First-principles data

Compound	Symmetry	Case	Theory	Remark	Result
amorphous indium gallium zinc oxide with an atomic ratio of In:Ga:Zn = 1:3:2	-	O atom (bonded to 2 Ga and 1 Zn; 3.12 Å from the defect) at an O vacancy (charge +2; the missing O was bonded to 1 In, 1 Ga and 2 Zn; nearest metals In at 2.4 Å, Zn at 2.5 Å, Zn at 2.8 Å, Ga at 3.0 Å and Ga at 3.3 Å)	HSE06 on r2SCAN geometries	such values missed their lab check; a learned potential made the glass	C_Q(¹⁷O) 4.96 MHz
pristine (101) face of TiO2 in the anatase structure	-	ordered monolayer of the carboxylic acid C9H18O2 (R-COOH → RCOO* + H*, R = octyl, H* on a surface anion)	optB88-vdW on rev-vdW-DF2 geometries	this kind of calculation missed its lab check; at one density or more, protons moved, so the layer isn't quite the equation's product	surface coverage that minimizes the energy per molecule (out of 2.58, 3.45 and 5.17) 2.58 molecules/nm²
rutile GeO2	P42/mnm, no. 136	substitutional antimony impurity at the germanium site, direction-averaged, q = +1, n_def = 1e20 cm⁻³, carrier-phonon scattering not included	r2SCAN + T-matrix and Boltzmann transport	this method missed its lab check on dopants that give free carriers	κ_lat at 300 K with the defects modeled as pure mass disorder 48.8 W/m-K
low quartz (SiO2)	-	interstitial nitrogen atom, charge -1, C1 symmetry, local vibrational mode: the only one, mainly a stretch of O-N, in a phonon gap	HSE06 at r2SCAN's lattice	its lab check passed, but had no case like this	harmonic vibrational frequency 1067 cm-1
a-Si3N4 with an areal density of 4.3 per nm² for NH2 and 4.3 per nm² for NH	-	reaction [C6H4N3]* + Hf(NMe2)4 → NMe2* + [C6H4N3]Hf(NMe2)3 (Hf(NMe2)4 = tetrakis(dimethylamido)hafnium) at a full inhibitor layer of benzotriazole (bound by benzotriazole + NH2* → C6H4N3* + NH3; 3.4 per nm²), less one molecule per cell,, simulation cell cross-section 1.16 nm²	HSE06-D3(BJ)//r2SCAN+rVV10	not checked against measurements; its edge-sharing tetrahedra may be unusually reactive; one patch of a glass that a learned potential made; the slab has a lower form	reaction energy with the products still adsorbed, referenced to the separated reactants -1.67 eV; reaction energy from the separated reactants to the separated products -0.70 eV
homogeneous gas-phase protolytic reaction between WF6 and HI producing WF5I and HF	-	-	ωB97X-D3(BJ)	-	singlet TS entropy relative to isolated reactants (T = 298 K, p = 1 bar) -129.1 J/(mol K); zero-point energy correction to the activation enthalpy from separated reactants (singlet pathway) 1.1 kJ/mol
amorphous InGaZnO4 with 6.9 OH groups/nm²	-	surface Zn atom (bonded to 3 O, and to I of the adsorbate; 0.8 Å below the adsorbate-free surface's top heavy atom) beside reacted SiH2I2 (split into SiH2 (on O), I (on Zn) and I (on In)), surface coverage 0.86 nm⁻²	r2SCAN+rVV10	one small patch, and a learned potential made the glass; the surface is metastable, as it has a lower form; other products may be lower	shortest Zn–O bond 1.95 Å; maximum Zn–O bond length 2.03 Å; surface–adsorbate Zn–I bond length 2.52 Å
perovskite-type SrTiO3	-	(111) film clamped to the lattice of SrRuO3, space group Cc, pseudocubic axes a ≤ b ≤ c	PBEsol on r2SCAN+rVV10 geometries	not checked against measurements	average Born effective charge of Sr along the a axis 2.55 e; bb component of the Born effective charge tensor averaged over Sr sites 2.55 e; average Born effective charge of Sr along the c axis 2.55 e; average Born effective charge of Ti along the a axis 7.12 e; bb component of the Born effective charge tensor averaged over Ti sites 7.11 e; average Born effective charge of Ti along the c axis 7.11 e
fluorinated α-Al2O3 (0001) surface with an F coverage of 15.3 nm⁻²	-	reaction Al(hfac)* + F* + Hhfac(g) → Al(hfac)2* + HF(g) at a top Al atom (originally bonded to 3 O and 3 F), 1.37 nm^2 surface supercell	HSE06-D3(BJ)//r2SCAN+rVV10	not checked against measurements; a state may be metastable	reaction energy of the ligand uptake step 0.25 eV
transition state for WCl5 + SiH3NHSiH3 → W(N(SiH3)2)Cl4 + HCl in the gas phase	-	doublet path; second reactant: a molecular model of an imide bridge; surface modeled: silicon nitride	ωB97X-V	-	bond-breaking W···Cl distance 2.71 Å; bond order (Mayer) of the W–Cl bond undergoing cleavage 0.45; bond-breaking H···N distance 1.47 Å; bond order (Mayer) of the H–N bond undergoing cleavage 0.23; length of the forming W–N bond 2.03 Å; BO_Mayer(W–N) of the forming bond 0.85
Ga2O3	C2/m	β-gallia-type structure, axes b < c < a, β = 104°, in tension along [001], other stresses relaxed	GGA-PBEsol	not checked against measurements; the functionals may not fail in the same way	critical engineering strain εc at peak tensile stress 7.1 %
Ru adatom on a free-standing h-BN monolayer with a 21.8° 5-7 grain boundary with N-N bonds	-	deposited from above, final relaxed position, 96 atoms in the periodic sheet	r2SCAN+rVV10	the cell has a second, opposite boundary	ε_HOMO relative to E_vac on the atom's side -4.19 eV; LUMO energy relative to the vacuum level on the atom's side -2.84 eV
crystalline Si3Ge (P-4m2) with 7.5×10²⁰ cm⁻³ of Sn impurities at 6.25% Ge-site occupancy	-	ordered-alloy model without spin-orbit coupling, periodic arrangement of neutral dopant atoms, undoped bulk r2SCAN cell dimensions	HSE06 on r2SCAN geometries	not checked against measurements	relative conduction band velocity at EF assuming one electron per dopant (doped over undoped, with the dopant-array band-folding correction) 1; unfolded conduction band (CB) weight at the Fermi level for an electron density equal to the dopant density 99 %; Sn character of the conduction band at the Fermi level corresponding to one electron per dopant 1.8 %; site-projected conduction-band weight (replaced atom, before doping, at the level reached with one electron per dopant) 1.7 %
breakdown of CCHCCHCO already adsorbed on rhodium (111) into CHCCHC* and CO*	-	-	harmonic transition-state theory on RPBE//rev-vdW-DF2	-	log₁₀ of the forward rate constant kf (s⁻¹) at 200 °C 8.2; log₁₀ of the forward rate constant kf (s⁻¹) at 300 °C 9.2; log₁₀ of the forward rate constant kf (s⁻¹) at 400 °C 10.0; base-10 logarithm of the per-site reverse rate constant in s⁻¹ at 300 °C and unit coverages 1.3
cluster of 6 Ru atoms on the bare monoclinic HfO2(-111) surface	-	most stable three-dimensional or standing geometry	r2SCAN+rVV10	the program warned about an electronic state	shortest intracluster Ru–Ru distance 2.28 Å; d_min(O_surf) 2.01 Å; net Bader charge of the cluster 0.26 e; Hirshfeld net spin population N↑ − N↓ of the cluster 2.0 Bohr magnetons; E_adh (vs. isolated cluster at its as-adsorbed geometry, positive if bound) 7.17 eV
first intermediate on the reaction path for Si–O cleavage by H2PO4⁻(aq) in SiO2 modeled as the SiF3-OSi(OH)3 cluster	-	3 further explicit waters, etchant at 1 mol/L, associative path; at this point: adduct	ωB97M-V/SMD//B3LYP-D4	-	Wiberg index of the scissile Si–O bond to the leaving group 0.70; net atomic charge of the silicon centre from intrinsic atomic orbitals 2.02 e; charge of the departing O atom in the intrinsic atomic orbital basis -1.03 e
clean (100)-oriented TiN surface	-	Si atom (in C3H9Si; bonded to 3 C, and to N of the surface) of the adsorbed product of the step SiMe3Cl → SiMe3* + Cl*, surface coverage 0.86 nm⁻²	r2SCAN on r2SCAN+rVV10 geometries	the product may have lower forms	atoms-in-molecules (AIM) charge on Si in the ground state 2.83 e; final-state Bader charge of Si, including the core-hole charge 2.07 e; Bader electrons gained by the adsorbate upon core-hole creation (overestimates the charge transfer) 0.65
SiH2(NEt2)2 adsorbed on Ru(0001), with a quarter layer of O in hcp hollows (2×2)	-	coverage 0.57 per nm², reacted: split into SiC8H20N2 (on O and Ru) and 2 × H (on Ru), 2 Si-H bonds opened	rev-vdW-DF2	not checked against measurements; other products may be lower	energy change on reactive adsorption of the gas-phase molecule (negative if exothermic) -3.01 eV
the gas-phase dissociation HfF4(NCMe)⁻ → HfF4⁻ + MeCN	-	NCMe: acetonitrile	ωB97M-V//ωB97X-D3(BJ)	not checked against measurements	dissociation energy (T = 0 K) 1.15 eV
gas-phase electron-impact dissociative ionization e + RuCl(CO)4 → RuCl(CO)3⁺ + CO + 2e	-	-	r2SCAN-D4//ωB97X-D3(BJ)	not checked against measurements	thermodynamic threshold energy at 0 K 9.24 eV
elementary step NH2* + * → NH* + H* on θ-CuAl2(001) with Al termination	-	-	r2SCAN+rVV10//rev-vdW-DF2	the same calculation in rev-vdW-DF2 missed its lab check	ETS − EIS, with the adsorbed reactant as initial state 1.42 eV
cubic zinc-blende GaN with 12.5% of the cations substituted by Mg and 12.5% by Si	-	unstressed, disorder represented by a single Ga36Mg6Si6N48 quasirandom cell	r2SCAN+rVV10	the same calculation in HSE06 missed its lab check	calculated band-gap energy (counting any defect levels) 2.28 eV
amorphous In-Ga oxide (In:Ga = 3:1)	-	In atom (with a share of the trapped electrons; neighbours O at 2.07, 2.09 and 2.20 Å; nearest metal In at 2.71 Å; 3.1 Å from the defect) at an O vacancy holding one H (charge -1; as H on metal; the missing O was bonded to 3 In and 1 Ga; nearest metals In at 2.0 Å, Ga at 2.1 Å, In at 2.5 Å, In at 3.3 Å and In at 3.6 Å)	HSE06 on r2SCAN geometries	such values missed their lab check, which had only other elements; a learned potential made the glass; it may ionize in a larger cell; metals trap two of the electrons, and in HSE06 such forms are almost never as stable as charge +1; includes a lasting rearrangement of the glass	quadrupole coupling constant C_Q of ¹¹⁵In 298 MHz; quadrupole asymmetry parameter η 0.29
an O vacancy with added H near the interface of amorphous Al2O3 on amorphous In3GaZn2O8	-	0.4 Å into the amorphous Al2O3 from interface 2	HISS	one site in one model; a nearby site is lower; a lower state of another sort isn't counted; includes a wider rearrangement of the stack; a lower structure may be missing; the passivant doesn't stay bonded at the defect; not checked against measurements	binding energy Eb referenced to an isolated H atom, positive for a bound state, with the defect charge unchanged at +2 1.44 eV
the aqueous equilibrium [Ru(H2O)6]²⁺ + CH2N5⁻ ⇌ [Ru(CH2N5)(H2O)5]⁺ + H2O	-	ligand, in any protonation state: 5-aminotetrazolate	ωB97M-V/C-PCM//B3LYP-D4 with no outer waters	the same calculation in ωB97M-V/SMD missed its lab check	log10 of the complex formation constant at 25 °C 14.3
AlN	P63mc	wurtzite structure, in shear on (11-20) along [0001], other stresses relaxed	r²SCAN	-	lowest phonon frequency at 17.5% shear strain (small-supercell wavevectors, translational modes excluded, negative if imaginary) 4.56 THz; lowest phonon frequency at 24.5% shear strain (small-supercell wavevectors, translational modes excluded, negative if imaginary) 3.68 THz
Mg-substituted wurtzite BeO (4.17% cation-site substitution)	-	zero stress, single Be46Mg2O48 SQS, monodomain state	r²SCAN	not checked against measurements	piezoelectric tensor component d33 1.2 pm/V; piezoelectric tensor component d31 -0.6 pm/V; piezoelectric tensor component d15 -0.5 pm/V; d33,f piezo coefficient of a clamped thin film (c-axis direction) 0.92 pm/V
diffusion of the Si vacancy in bulk tetragonal WSi2	-	-	r²SCAN	this method missed its lab check	migration energy (Em) 0.68 eV
HfO2:(Y,Nb) in the polar Pca2₁ phase, on 3.12% and 3.12% of cation sites respectively	-	stress-free, single Hf30YNbO64 special quasirandom structure, lowest-barrier path found without constraints for polarization reversal in 32 formula units	HSE06 on r2SCAN+rVV10 geometries	not checked against measurements	polarization reversal barrier 67.4 meV per formula unit
a rearranged form of fluorinated monoclinic ZrO2(-111), with F, after adsorbing 1.5 HF per nm²	-	1.33 nm² cell	r2SCAN+rVV10	-	average Bader charge, before surface modification, on surface Zr atoms that receive 1 added F 2.79 e; mean atoms-in-molecules (AIM) Bader charge after the modification for surface Zr having 1 added F in its coordination shell 2.81 e; average intact back-bond distance to F and O prior to modification, for surface Zr subsequently coordinated by 1 added F 2.149 Å; mean bond length of the unbroken Zr–F and Zr–O backbonds after surface modification (surface Zr bound to 1 of the added F atoms) 2.185 Å
bare cubic TaN(100), distorted	-	C atom (bonded to H, 2 C and Hf; one of 5 alike) of intact adsorbed HfCp(NMe2)3, coverage 0.65 per nm²	r2SCAN ΔSCF on r2SCAN+rVV10 geometries	its lab check passed, but had no case like this; the thin slab distorts; the surface is metastable, as it has a lower form; the slab is probably too thin, so it may be 0.4 eV off; a bond of the surface opens; the hole is probably overscreened in this small cell; a charge-transfer final state, so the main line may lie higher	C 1s core-electron binding energy (CEBE) from EF on a scale anchored to one measured line 285.23 eV
gas-phase dissociative ionization e⁻ + HfCl2(NEtMe) → HfCl(NEtMe)⁺ (rearranged) + Cl + 2 e⁻	-	-	B2GP-PLYP-D3(BJ)//ωB97X-D3(BJ)	not checked against measurements	thermodynamic threshold energy at 0 K 11.34 eV